Computed values

The (110) facet of CHf₄N₃ [P4/mmm, No. 123] (thickness t = 6.8 Å) was studied in r²SCAN+D3(BJ)+SOC (remark: doubtful), where its average DOS within approximately ±0.2 eV of the Fermi level equals 0.198 states/eV per atom.

Se substituting for Te in Nb3Te [Pm-3n] (12.5% Se) was studied in PBEsol, where its average DOS within approximately ±0.4 eV of the Fermi level equals 0.520 states/eV per atom.